DFT results

| compound | symmetry | method | remark | ΔE_mix vs. Cmcm Sr2Sb2O7 and Cmcm Ba2Sb2O7 [meV per atom] |
|---|---|---|---|---|
| Ba3SrSb4O14 | Amm2 | AM05 | doubtful: it includes the strain energy of another functional's geometry | 1.021 |